Calculated properties

Compound & Space group & Case & Functional & Result \\
\hline
BaAu5 & P6/mmm & +3% uniaxial strain along [1-100] & PBEsol & strain energy Es 1.834 meV/atom; axial stress under uniaxial loading (tensile positive) 1.220 GPa \\
cubic CoAl3 & Pm-3m & +2.4% uniaxial strain along [111] & SevenNet-l3i5 (machine-learned potential) & strain energy Es 3.073 meV/atom; axial stress under uniaxial loading (tensile positive) 3.001 GPa \\
rhombohedral AuIn2Sn2Sb & R3m & +1.2% biaxial strain in the (0001) plane & PET-MAD-S 1.6 (machine-learned potential) & strain energy Es 1.512 meV/atom; mean biaxial stress (tension positive) 0.705 GPa \\
trigonal Co2Ni2Cu4Al7 & P3m1 & -1.2% biaxial strain in the (0001) plane & MACE-MPA-0 (machine-learned potential) & strain energy Es 3.319 meV/atom; mean biaxial stress (tension positive) -3.194 GPa \\
trigonal ordered Hg0.5Zn0.5Se0.5Te0.5 & P3m1 & +3% biaxial strain in the (11-20) plane & Stillinger-Weber (force field) & strain energy Es 13.03 meV/atom; mean biaxial stress (tension positive) 2.442 GPa \\
monoclinic PtAgCu2 & P2/m & -1% biaxial strain in the (001) plane & SevenNet-0 (machine-learned potential) & strain energy Es 2.600 meV/atom; mean biaxial stress (tension positive) -2.965 GPa \\
orthorhombic Ge5Si9 & Imm2 & +2.25% shear strain between [100] and [001] & PET-OMat-S (machine-learned potential) & strain energy Es 2.317 meV/atom; shear stress τ 1.507 GPa \\
orthorhombic zinc germanium nitride & - & +1.5% biaxial strain in the (001) plane & PET-OMAD-S (machine-learned potential) & strain energy Es 6.012 meV/atom; mean biaxial stress (tension positive) 5.520 GPa \\